compound	space group	system	method	remark	result
LiTi3Te6	No. 162	-	r2SCAN+rVV10	-	bulk modulus 32 GPa
MgCdZn2O4	No. 6	-	r²SCAN	-	density 5.36 g/cm³; energy above competing phases 70 meV/atom; cohesive energy 3.94 eV/atom
CsLaCdTe3	No. 63	-	r2SCAN+rVV10	-	formation energy -1.37 eV per atom
ZnTeO4	No. 65	-	r²SCAN	-	calculated least direct gap 0.91 eV
Ti4ZnAl11(113) surface	No. 123	-	r²SCAN	-	surface energy 1.35 J/m²
Ta2Nb	No. 164	-	r²SCAN	-	surface energy of the lowest termination of the easiest face 2.17 J/m²; work function of the lowest termination of the easiest face 4.58 eV
SrCaPb	Pnma	-	HSE	-	calculated least direct gap 0.58 eV
Ba3CaZn2	No. 99	-	GGA-PBEsol	-	mean surface energy of the equilibrium shape 0.41 J/m²; share of the equilibrium shape on its main form of face 35 %; flatness of the equilibrium shape 1.436; elongation of the equilibrium shape 1; sphericity of the equilibrium shape 0.89; formation energy of a 5 nm particle 0.016 eV per atom
SrCuTeF	P4/nmm	-	the study of doping limits (r2SCAN, against HSE06's band edges)	-	n-type doping limit below the conduction-band bottom 1.99 eV; p-type doping limit above the valence-band top -0.61 eV
Nb2PtTe6	No. 12	-	vdW-DF-cx	-	formation energy -0.39 eV per atom
antiperovskite Co3InN(100) surface	-	-	RPBE	-	adsorption energy of N by RPBE 0.81 eV
Mg2Cd3S5	I-4m2	-	r2SCAN+rVV10	-	net magnetic moment 0.00 μB per atom
CoGa2F9	No. 12	-	r²SCAN	-	bulk modulus 110 GPa
BaMg2P2	P-3m1	-	G0W0@r2SCAN	-	calculated band gap by G0W0 2.15 eV
Al(SO4)(OH)	No. 15	(110) surface	r²SCAN	-	surface energy 0.52 J/m²
LaPt2Zn4	P42/mnm	(110) surface	r²SCAN	-	surface energy 1.25 J/m²
Sc2In4O9(01-11) surface	No. 165	-	r²SCAN	-	surface energy 1.54 J/m²
Ag3Al(001) surface	No. 129	-	r²SCAN	-	surface energy 0.99 J/m²
BeZnGe2As4	I-4	-	r²SCAN	-	density 5.10 g/cm³; energy above competing phases 9 meV/atom; cohesive energy 3.29 eV/atom
kesterite-type Ag2ZnGeS4	-	-	DD-RSH-CAM with spin-orbit coupling	-	calculated excess of the least direct gap over the band gap by DD-RSH-CAM 0.00 eV
orthorhombic CaZrO3(140) surface	-	-	r2SCAN+rVV10	-	surface energy 1.64 J/m²
CaY5In3(11-20) surface	No. 193	-	r²SCAN	-	surface energy 1.15 J/m²
Ba2NCl	R-3m	-	DD-r2SCANH with spin-orbit coupling	-	excess of the least direct gap over the band gap by DD-r2SCANH 0.00 eV
Sc2ZnN(20-21) surface	No. 194	-	r²SCAN	-	surface energy 1.20 J/m²
RbNbO3(001) surface	No. 2	-	r²SCAN	-	surface energy 0.32 J/m²
Cu2MgSnTe4	No. 121	-	r²SCAN	-	density 5.41 g/cm³; energy above competing phases 24 meV/atom; cohesive energy 3.11 eV/atom
BiCo2O6(0001) surface	No. 162	slab: large	r²SCAN	-	adsorption energy of H by r2SCAN -2.13 eV; adsorption energy of CH3 by r2SCAN -0.86 eV; adsorption energy of H less that of CH3 by r2SCAN -1.27 eV
CsUF6	No. 148	-	r2SCAN+rVV10	-	bulk modulus 20 GPa
CeNiPb	No. 62	-	r²SCAN	-	volume 22.7 Å³ per atom
tetragonal Y2Ge2O7(201) surface	-	-	r²SCAN	perhaps lowered by a distortion	surface energy 1.38 J/m²
Sc6RuTe2	P-62m	-	r²SCAN	-	share of the equilibrium shape on {0001} 0.4 %
Ga2BiP	No. 122	Zn interstitial	r2SCAN+rVV10, against HSE06's band edges	-	defect's donor level, below the conduction-band bottom 0.12 eV; defect's deepest level, from the nearer band edge 0.12 eV